Computed values

When diffusion of Ag along the Σ9 (221)[1-10] symmetric tilt grain boundary of fcc Au is calculated with r²SCAN (remark: this method missed its lab check), the E(substitutional Ag) − E(most stable Ag state there) is 0.00 eV, the excess energy of the Ag_Au–V_Au defect complex over the most favorable Ag state there is 0.40 eV and the ΔE_int for Ag (interstitial or interstitialcy, relative to the most stable Ag state there) is 0.79 eV.
We ran RPBE on silver diffusion in bulk face-centered cubic copper (remark: the same calculation in r2SCAN missed its lab check) and found that its E(substitutional Ag) − E(most stable Ag state there) is 0.00 eV and its excess energy of the Ag_Cu–V_Cu defect complex over the most favorable Ag state there is 0.87 eV.